First-principles data

* α-B (space group R-3m), +1.5% uniaxial strain along [11-20]: DFT-PBEsol lowest ω_opt(Γ) (< 0 if imaginary) 487.9 cm⁻¹, Tr(κL)/3 at 300 K 111.0 W/m-K, basal-plane (⊥ c) lattice thermal conductivity at T = 300 K 86.68 W/m-K, lattice thermal conductivity in the c direction at 300 K 159.7 W/m-K, lattice thermal conductivity (κxx + κyy + κzz)/3 at 300 K with one isotope per element 129.0 W/m-K; vs experiment: unstrained B (phase not stated): thermal conductivity = 27 W/(m K) (crystalline), thermal conductivity = 27 W/(m K) (near room temperature), thermal conductivity = 28.6 W/(m K) (polycrystal, 293 K)
* calcium beryllium fluoride (CaBeF₄) (space group I4₁/a, no. 88), +1.8% shear, axes [110] and [001]: DFT-r2SCAN lowest ω_opt(Γ) (< 0 if imaginary) 141.3 cm⁻¹, average electronic part of the relative permittivity 2.137, long-wavelength index of refraction (isotropic average) 1.462; vs experiment: unstrained CaBeF4 (I41/amd): refractive index = 1.393 (at 589 nm, greatest principal value)
* delafossite LaCuO2 (space group R-3m), +3% uniaxial strain along [11-20], other dimensions held: DFT-r2SCAN lowest ω_opt(Γ) (< 0 if imaginary) 108.8 cm⁻¹
* w-AlN: DFT-PBEsol lowest ω_opt(Γ) (< 0 if imaginary) 235.0 cm⁻¹, Tr(κL)/3 at 300 K 309.0 W/m-K, basal-plane (⊥ c) lattice thermal conductivity at T = 300 K 319.3 W/m-K, lattice thermal conductivity in the c direction at 300 K 288.4 W/m-K, lattice thermal conductivity (κxx + κyy + κzz)/3 at 300 K with one isotope per element 309.4 W/m-K; vs experiment: thermal conductivity = 170 W/(m K) (packaging material), thermal conductivity = 250 W/(m K) (single crystal, 300 K, grown by sublimation)